Task: estimate the r2SCAN+rVV10 with HSE06 band edges result for a film of Mn5Si3-type Ti5Si3(0001) on trigonal SnSe2(0001) (remark: this method failed a lab check: a barrier's change between two metals on one substrate).
Answer: Schottky barrier to the conduction band 0.22 eV and Schottky barrier to the valence band 1.05 eV

Task: estimate the r2SCAN+rVV10 with HSE06 band edges result for a film of rhombohedral NiS(11-20) on tetragonal CuGaTe2(110) (remark: this method failed a lab check: a barrier's change between two metals on one substrate).
Answer: Schottky barrier to the conduction band 0.93 eV and Schottky barrier to the valence band 0.27 eV

Task: estimate the r2SCAN+rVV10 with HSE06 band edges result for a film of tetragonal Ni3P(110) on B3 AlSb(110) (remark: this method failed a lab check: a barrier's change between two metals on one substrate).
Answer: Schottky barrier to the conduction band 0.94 eV and Schottky barrier to the valence band 0.61 eV

Q: What does r2SCAN+rVV10 with HSE06 band edges give for a film of tetragonal FeNi(101) on trigonal Mg4Ta2O9(0001) (remark: this method failed a lab check: a barrier's change between two metals on one substrate)?
A: The Schottky barrier to the conduction band is 2.01 eV and the Schottky barrier to the valence band is 3.87 eV.

Task: estimate the r2SCAN+rVV10 with HSE06 band edges result for a film of tetragonal TaO2(110) on monoclinic MgMoO4(110) (remark: this method failed a lab check: a barrier's change between two metals on one substrate).
Answer: Schottky barrier to the conduction band 0.56 eV and Schottky barrier to the valence band 4.55 eV

Q: What does r2SCAN+rVV10 with HSE06 band edges give for a film of cubic LaB6(111) on trigonal ZrS2(0001) (remark: this method failed a lab check: a barrier's change between two metals on one substrate)?
A: The Schottky barrier to the conduction band is 0.23 eV and the Schottky barrier to the valence band is 1.44 eV.

Task: estimate the r2SCAN+rVV10 with HSE06 band edges result for a film of monoclinic Ir4Si5(001) on cubic GaAs(100) (remark: this method failed a lab check: a barrier's change between two metals on one substrate).
Answer: Schottky barrier to the conduction band 0.88 eV and Schottky barrier to the valence band 0.42 eV

Task: estimate the r2SCAN+rVV10 with HSE06 band edges result for a film of cubic SrMg(110) on tetragonal ZnGeAs2(101) (remark: this method failed a lab check: a barrier's change between two metals on one substrate).
Answer: Schottky barrier to the conduction band 0.35 eV and Schottky barrier to the valence band 0.68 eV